Computed values

Within r2SCAN+rVV10 with HSE06 band edges, Pa-3 ZnSe2(110) on Ia-3 Gd2O3(110) (remark: 4f levels left out) is found to have a valence-band edge of ZnSe2 above that of Gd2O3 of 2.09 eV and a conduction-band edge of ZnSe2 above that of Gd2O3 of -1.65 eV.
a-Al2O3 covered by crystalline NiRe, interfacial oxygen 4.5 nm⁻² was studied in DFT-r2SCAN (remark: a learned potential made the glass; this method failed its lab check), where its effective work function (EWF) equals 5.305 eV.
the junction between La0.5Bi0.5GaO3 and Sr0.5Ca0.5TiO3 (substrate: La0.5Bi0.5GaO3(001)) was studied in a dielectric-dependent hybrid + spin-orbit coupling, where its valence-band edge of La0.5Bi0.5GaO3 above that of Sr0.5Ca0.5TiO3 equals 0.432 eV, its theoretical band gap of La0.5Bi0.5GaO3 equals 4.082 eV and its theoretical band gap of Sr0.5Ca0.5TiO3 equals 3.629 eV.
Within r2SCAN+rVV10 with dielectric-dependent hybrid r2SCAN band edges, F-43m CuBr(100) on I-42d ZnSiAs2(100), fit 3 (remark: not checked against measurements) is found to have a valence-band edge of CuBr above that of ZnSiAs2 of -0.37 eV and a conduction-band edge of CuBr above that of ZnSiAs2 of 0.53 eV.
Within DFT-r2SCAN, interstitial H at the Mo(110)/4H-SiC(0001) interface (1.22×10¹⁴ cm⁻²) (remark: the contact is strongly strained; a lone dopant may differ; an idealized interface; this method failed its lab check on Si and Ge) is found to have a relative energy of the interstitial in the interior of 4H-SiC (main interface site = 0) of 2.97 eV, a ΔE (interface interstitial minus main interface site) of 0.00 eV and an energy of an interstitial in Mo away from the interface, relative to the main interface site of 0.88 eV.
a HfN (100)/BaSrTi2O6 (100) [perovskite (110)] stack was studied in r2SCAN+rVV10 (remark: this method failed a lab check: work of separation), where its W_sep equals 1.96 J/m2.
Within DFT-r2SCAN, AlN (0001) covered by ErBi is found to have an interfacial energy of 1.05 J/m2.
a Mo (100)/In2O3 (100) stack was studied in r2SCAN+rVV10, where its shortest distance across the interface equals 1.94 angstrom.